{"compound": "GeSe2 in non-crystalline form", "system": "reaction Ge-Se + H2 → Ge-H + H-Se of one molecule with one Ge-Se bond, IS, molecule beside a single 2.56 Å bond chosen for low ETS, 2 Se around the attacked Ge and 2 Ge around the leaving Se, whose other bond lies at 111° to this one", "method": "r2SCAN+rVV10", "remark": "a learned potential made the glass", "Ge···Se separation of the attacked centre and the leaving atom [Å]": 2.56, "Ge(attacked)–H(attacking, from the molecule) distance [Å]": 3.21, "d(H_attacking–H_transferred) [Å]": 0.75, "r(leaving Se···transferred H) [Å]": 2.79}